Computed values

Task: estimate the HSE06 + SOC result for conduction-band electrons in Au₂BaF₈ [I-4, no. 82] (remark: The electrons are so heavy that they may hop rather than move in bands, which the calculation assumes).
Answer: S at carrier concentration 1e+18 cm⁻³ and T = 600 K -806 μV K⁻¹, S at carrier concentration 1e+19 cm⁻³ and T = 600 K -608 μV K⁻¹, S at carrier concentration 1e+20 cm⁻³ and T = 600 K -409 μV K⁻¹ and S at carrier concentration 1e+21 cm⁻³ and T = 600 K -210 μV K⁻¹

Task: estimate the HSE06 + SOC result for electrons in Zn2GeSiP4 [I-4].
Answer: S at carrier concentration 1e+18 cm⁻³ and T = 600 K -566 μV K⁻¹, S at carrier concentration 1e+19 cm⁻³ and T = 600 K -370 μV K⁻¹, S at carrier concentration 1e+20 cm⁻³ and T = 600 K -191 μV K⁻¹ and S at carrier concentration 1e+21 cm⁻³ and T = 600 K -85 μV K⁻¹

Task: estimate the HSE06 + SOC result for p-type transport in K₂MgC₂O₆ [R-3m, no. 166].
Answer: S at carrier concentration 1e+18 cm⁻³ and T = 600 K 699 μV K⁻¹, S at carrier concentration 1e+19 cm⁻³ and T = 600 K 501 μV K⁻¹, S at carrier concentration 1e+20 cm⁻³ and T = 600 K 304 μV K⁻¹ and S at carrier concentration 1e+21 cm⁻³ and T = 600 K 118 μV K⁻¹

Q: What does r2SCAN + SOC give for p-type transport in BaGeS₂ [P2₁/c, no. 14]?
A: The S at carrier concentration 1e+18 cm⁻³ and T = 600 K is 644 μV K⁻¹, the S at carrier concentration 1e+19 cm⁻³ and T = 600 K is 446 μV K⁻¹, the S at carrier concentration 1e+20 cm⁻³ and T = 600 K is 252 μV K⁻¹ and the S at carrier concentration 1e+21 cm⁻³ and T = 600 K is 93 μV K⁻¹.

Task: estimate the r2SCAN + SOC result for holes in C6H4Ag2N4 [P21/c].
Answer: S at carrier concentration 1e+18 cm⁻³ and T = 600 K 752 μV K⁻¹, S at carrier concentration 1e+19 cm⁻³ and T = 600 K 554 μV K⁻¹, S at carrier concentration 1e+20 cm⁻³ and T = 600 K 357 μV K⁻¹ and S at carrier concentration 1e+21 cm⁻³ and T = 600 K 179 μV K⁻¹

Task: estimate the r2SCAN + SOC result for conduction-band electrons in CsBrF₆ [R-3, no. 148] (remark: The electrons are so heavy that they may hop rather than move in bands, which the calculation assumes).
Answer: S at carrier concentration 1e+18 cm⁻³ and T = 600 K -808 μV K⁻¹, S at carrier concentration 1e+19 cm⁻³ and T = 600 K -610 μV K⁻¹, S at carrier concentration 1e+20 cm⁻³ and T = 600 K -411 μV K⁻¹ and S at carrier concentration 1e+21 cm⁻³ and T = 600 K -208 μV K⁻¹

Q: What does r2SCAN + SOC give for conduction-band electrons in ZnLi₂GeS₄ [Pc, no. 7]?
A: The S at carrier concentration 1e+18 cm⁻³ and T = 600 K is -712 μV K⁻¹, the S at carrier concentration 1e+19 cm⁻³ and T = 600 K is -514 μV K⁻¹, the S at carrier concentration 1e+20 cm⁻³ and T = 600 K is -316 μV K⁻¹ and the S at carrier concentration 1e+21 cm⁻³ and T = 600 K is -121 μV K⁻¹.

Q: What does r2SCAN + SOC give for conduction-band electrons in SnGeS₃ [P2₁/c, no. 14]?
A: The S at carrier concentration 1e+18 cm⁻³ and T = 600 K is -678 μV K⁻¹, the S at carrier concentration 1e+19 cm⁻³ and T = 600 K is -480 μV K⁻¹, the S at carrier concentration 1e+20 cm⁻³ and T = 600 K is -289 μV K⁻¹ and the S at carrier concentration 1e+21 cm⁻³ and T = 600 K is -121 μV K⁻¹.

Q: What does r2SCAN + SOC give for conduction-band electrons in TaSr₂N₃ [C2/c, no. 15]?
A: The S at carrier concentration 1e+18 cm⁻³ and T = 600 K is -742 μV K⁻¹, the S at carrier concentration 1e+19 cm⁻³ and T = 600 K is -544 μV K⁻¹, the S at carrier concentration 1e+20 cm⁻³ and T = 600 K is -346 μV K⁻¹ and the S at carrier concentration 1e+21 cm⁻³ and T = 600 K is -157 μV K⁻¹.

Q: What does r2SCAN + SOC give for electrons in CsLiSO3·2H2O [Cm]?
A: The S at carrier concentration 1e+18 cm⁻³ and T = 600 K is -687 μV K⁻¹, the S at carrier concentration 1e+19 cm⁻³ and T = 600 K is -489 μV K⁻¹, the S at carrier concentration 1e+20 cm⁻³ and T = 600 K is -294 μV K⁻¹ and the S at carrier concentration 1e+21 cm⁻³ and T = 600 K is -118 μV K⁻¹.

Q: What does HSE06 + SOC give for electrons in Na2Se2 [P63/mmc]?
A: The S at carrier concentration 1e+18 cm⁻³ and T = 600 K is -461 μV K⁻¹, the S at carrier concentration 1e+19 cm⁻³ and T = 600 K is -268 μV K⁻¹ and the S at carrier concentration 1e+20 cm⁻³ and T = 600 K is -112 μV K⁻¹.

Task: estimate the r2SCAN + SOC result for conduction-band electrons in TaNdNaKO₅ [P4/nmm, no. 129].
Answer: S at carrier concentration 1e+18 cm⁻³ and T = 600 K -576 μV K⁻¹, S at carrier concentration 1e+19 cm⁻³ and T = 600 K -379 μV K⁻¹, S at carrier concentration 1e+20 cm⁻³ and T = 600 K -190 μV K⁻¹ and S at carrier concentration 1e+21 cm⁻³ and T = 600 K -49 μV K⁻¹

Q: What does r2SCAN + SOC give for conduction-band electrons in Al₂Ca₃P₄ [C2/c, no. 15]?
A: The S at carrier concentration 1e+18 cm⁻³ and T = 600 K is -593 μV K⁻¹, the S at carrier concentration 1e+19 cm⁻³ and T = 600 K is -396 μV K⁻¹, the S at carrier concentration 1e+20 cm⁻³ and T = 600 K is -214 μV K⁻¹ and the S at carrier concentration 1e+21 cm⁻³ and T = 600 K is -109 μV K⁻¹.

Q: What does HSE06 + SOC give for holes in RbYS2 [R-3m]?
A: The S at carrier concentration 1e+18 cm⁻³ and T = 600 K is 643 μV K⁻¹, the S at carrier concentration 1e+19 cm⁻³ and T = 600 K is 446 μV K⁻¹, the S at carrier concentration 1e+20 cm⁻³ and T = 600 K is 257 μV K⁻¹ and the S at carrier concentration 1e+21 cm⁻³ and T = 600 K is 104 μV K⁻¹.

Q: What does HSE06 + SOC give for p-type transport in CaSr₅Te₆ [C2/m, no. 12]?
A: The S at carrier concentration 1e+18 cm⁻³ and T = 600 K is 550 μV K⁻¹, the S at carrier concentration 1e+19 cm⁻³ and T = 600 K is 353 μV K⁻¹, the S at carrier concentration 1e+20 cm⁻³ and T = 600 K is 170 μV K⁻¹ and the S at carrier concentration 1e+21 cm⁻³ and T = 600 K is 52 μV K⁻¹.

Q: What does hybrid DFT (HSE06) give for conduction-band electrons in NdOBr [P4/nmm, no. 129]?
A: The S at carrier concentration 1e+18 cm⁻³ and T = 600 K is -693 μV K⁻¹, the S at carrier concentration 1e+19 cm⁻³ and T = 600 K is -497 μV K⁻¹, the S at carrier concentration 1e+20 cm⁻³ and T = 600 K is -320 μV K⁻¹ and the S at carrier concentration 1e+21 cm⁻³ and T = 600 K is -178 μV K⁻¹.